With r²SCAN on HSE06 geometries, we obtain for Cu substituting for Y (Cu_Y) in cubic Y2O3 (charge +2, spin 1, on the Y site with 6 O at a mean 2.28 Å, about C1 symmetry, nucleus: Y with 6 O at 2.18 to 2.36 Å, 2.27 Å from the atom with the most spin) (remark: hardly checked against measurements for such a metal; a lower, rearranged state exists; the isotropic part lacks core polarization) a ⁸⁹Y isotropic hyperfine coupling constant of 5.85 MHz and an anisotropic ⁸⁹Y hyperfine parameter b (A∥ = a + 2b) of -1.18 MHz.